First-principles data

| crystal | system | functional | remark | result |
|---|---|---|---|---|
| hydroxylated α-cristobalite SiO₂(101) (single silanols, 4.9 OH/nm²) | band of the symmetric C-H stretch of CH3 bonded to C (6 modes per cell) at the reacting site after the step O-H* + Mo(NtBu)2(NMe2)2 → O-Mo(NtBu)2(NMe2)* + HNMe2, A_cell = 1.6 nm² | rev-vdW-DF2 | the product may have lower forms | mean bond distance of the stretching bonds 1.102 Å |
| amorphous oxide of In and Zn in the atomic ratio 1:3 | Zn atom (bonded to 4 O at 1.95 to 2.04 Å) (the lower in coupling of 2 such), non-defective cell, melt-quench realization 1 | DFT-r2SCAN | such values missed their lab check; a learned potential made the glass | ⁶⁷Zn C_Q -16.6 MHz; asymmetry parameter η of the electric field gradient tensor 0.59 |
| W-doped InGaZnO₄ (R3m, 25% of In sites substituted, 3.1×10²¹ cm⁻³) | non-SOC calculation, crystal with distinct Ga and Zn layers, ordered array of charge-neutral dopants, undoped lattice constants from r2SCAN | HSE06 on r2SCAN geometries | not checked against measurements; dopant states pin the Fermi level, so the carrier count is an estimate | calculated mean energy of the majority-spin W d level in the gap (above the valence band edge) 3.16 eV; calculated bottom of the majority-spin W d level in the gap (above the valence band edge) 2.70 eV; calculated top of the majority-spin W d level in the gap (above the valence band edge) 3.35 eV; filling of the majority-spin W d level in the gap 98 %; share on W of the majority-spin W d level in the gap 78 % |
| amorphous Si3N4 with 4.3 NH2 and 4.3 NH per nm² | reaction [C2H3O2]* + Ru(C6H6)(chd) → [C2H3O2]Ru(C6H6)* + chd (Ru(C6H6)(chd) = (benzene)(1,3-cyclohexadiene)ruthenium) at a full inhibitor layer of acetic acid (bound by AcOH + NH2* → C2H3O2* + NH3; 4.3 per nm²), 1.16 nm² cell, gas at 10 Pa | transition-state theory on HSE06-D3(BJ)//r2SCAN+rVV10 | not checked against measurements; from a constrained structure, not a true saddle; its edge-sharing tetrahedra may be unusually reactive; one patch of a glass that a learned potential made; the slab has a lower form; the true top may be higher; with estimated vibrations | activation energy for reaction out of the adsorbed state from the Arrhenius equation at 250 °C 3.60 eV; log10 of the rate constant from the adsorbed state in s⁻¹ at 250 °C -21.4; base-10 logarithm of the reactive sticking coefficient, 250 °C -32.3 |